| Compound | Method | Remark | Result |
|---|---|---|---|
| BaHf on a-ZrO2 | r2SCAN | a learned potential made the glass | work function of the parted electrode 2.439 eV; unrelaxed work of separation 2.733 J/m² |
| crystalline Ti on a-ZrO2, with 4.5 interfacial O atoms per nm² | r2SCAN | a learned potential made the glass | work function of the parted electrode 4.136 eV; unrelaxed work of separation 4.499 J/m² |
| largely disordered BePt on a-ZrO2 | r2SCAN | a learned potential made the glass | work function of the parted electrode 4.409 eV; unrelaxed work of separation 2.982 J/m² |
| largely disordered La3Hf on amorphous Al2O3 with 4.5 O/nm² between them | r2SCAN | a learned potential made the glass | work function of the parted electrode 2.855 eV |
| CdSr on a-ZrO2 | r2SCAN | a learned potential made the glass | work function of the parted electrode 2.647 eV; unrelaxed work of separation 2.652 J/m² |
| crystalline NbTaN2 on a-HfO2 | r2SCAN | a learned potential made the glass | work function of the parted electrode 2.970 eV; unrelaxed work of separation 2.530 J/m² |
| crystalline NbC on a-HfSiO4, with 7 interfacial O atoms per nm² | r2SCAN | a learned potential made the glass | work function of the parted electrode 5.215 eV |
| crystalline RuTa on a-Al2O3, with 2 interfacial O atoms per nm² | r2SCAN | a learned potential made the glass | work function of the parted electrode 4.673 eV; unrelaxed work of separation 2.782 J/m² |